DFT results

Calculations on Hg2CdS3 [Cc, no. 9] with AMSET (on r²SCAN's bands) yield an electron mobility in the cell of 918.3 cm²/Vs and a hole mobility μ_p in the solar cell of 15.7 cm²/Vs.
Calculations on Zr3V2Ge3 [P63/mcm] with r2SCAN yield a density ρ of 7.05 g cm⁻³, an energy above the lowest-energy combination of other phases of 39 meV per atom, an E_coh of 5.49 eV per atom and a density of states at the Fermi level of 0.41 per eV per atom.
Calculations on the (0001) facet of Ba2H3I [P-3m1, no. 164] with r²SCAN+rVV10 yield a surface energy of 0.51 J m⁻².
With r²SCAN+rVV10, we obtain for the (0001) facet of brucite MDH a surface energy of 0.30 J m⁻².